crystal & space group & theory & γ$_{surf}$ [J m-2] \\
\hline
(11$\bar{2}$) AsCa$_2$MgN surface & P2$_1$/m & r2SCAN & 0.7 \\